{"formula": "tetragonal intermetallic MnFe3Al4", "sg": "I4/mmm, #139", "xc": "r2SCAN", "average energy of a set of vacancies [eV]": 1.06}
{"formula": "NiAs-type platinum monobismuthide", "xc": "r2SCAN+rVV10", "average energy of a set of vacancies [eV]": 1.16}
{"formula": "monoclinic intermetallic Co4Rh", "sg": "P21/m, #11", "xc": "r2SCAN", "average energy of a set of vacancies [eV]": 1.61}
{"formula": "CeFeSi", "sg": "P4/nmm", "xc": "r2SCAN", "average energy of a set of vacancies [eV]": 2.07}
{"formula": "SrCu3Al5", "sg": "Cmcm", "xc": "r2SCAN", "average energy of a set of vacancies [eV]": 1.21}
{"formula": "copper (Cu)", "xc": "r2SCAN", "average energy of a set of vacancies [eV]": 1.16}
{"formula": "hexagonal intermetallic MnAu12Zn3", "sg": "P-6m2, #187", "xc": "r2SCAN", "average energy of a set of vacancies [eV]": 0.29}
{"formula": "hexagonal iron aluminum germanide (Fe3Al2Ge)", "sg": "P63/mmc, #194", "xc": "r2SCAN", "average energy of a set of vacancies [eV]": 1.41}
{"formula": "orthorhombic hafnium nickel silicide (Hf3Ni2Si3)", "sg": "Cmcm, #63", "xc": "r2SCAN", "average energy of a set of vacancies [eV]": 2.30}
{"formula": "B2 AuCd", "sg": "Pm-3m", "xc": "PBEsol", "average energy of a set of vacancies [eV]": 0.40}
{"formula": "L21 InTiNi2", "xc": "r2SCAN", "average energy of a set of vacancies [eV]": 0.86}
{"formula": "tetragonal praseodymium silicide (Pr3Si2)", "sg": "P4/mbm, #127", "xc": "r2SCAN", "average energy of a set of vacancies [eV]": 1.26}
{"formula": "HoMgIn", "sg": "P-62m", "xc": "r2SCAN", "average energy of a set of vacancies [eV]": 1.76}
{"formula": "V4SiSb2", "sg": "I4/mcm", "xc": "r2SCAN", "average energy of a set of vacancies [eV]": 1.57}
{"formula": "NaBi", "sg": "P4/mmm", "xc": "r2SCAN+rVV10", "average energy of a set of vacancies [eV]": 0.64}
{"formula": "orthorhombic zirconium manganese germanide (Zr3Mn4Ge4)", "sg": "Immm, #71", "xc": "r2SCAN", "average energy of a set of vacancies [eV]": 1.48}
{"formula": "hexagonal neptunium iridium germanide (Np2Ir3Ge)", "sg": "P63/mmc, #194", "xc": "r2SCAN", "average energy of a set of vacancies [eV]": 1.83}
{"formula": "orthorhombic Zr2GeSi3", "sg": "C2221, #20", "xc": "r2SCAN", "average energy of a set of vacancies [eV]": 2.41}
{"formula": "orthorhombic calcium germanide (Ca7Ge6)", "sg": "Pnma, #62", "xc": "r2SCAN", "average energy of a set of vacancies [eV]": 1.09}
{"formula": "Ti2ReRu", "sg": "Fm-3m", "xc": "r2SCAN", "average energy of a set of vacancies [eV]": 2.13}
{"formula": "hexagonal AlCe3", "xc": "r2SCAN", "average energy of a set of vacancies [eV]": 1.30}
{"formula": "tetragonal barium rhodium germanide (BaRh2Ge2)", "sg": "I4/mmm, #139", "xc": "r2SCAN", "average energy of a set of vacancies [eV]": 1.69}
{"formula": "Sc3AlSi2", "sg": "Immm", "xc": "r2SCAN", "average energy of a set of vacancies [eV]": 1.73}
{"formula": "monoclinic palladium germanide (Pd5Ge2)", "sg": "C2/c, #15", "xc": "r2SCAN", "average energy of a set of vacancies [eV]": 0.88}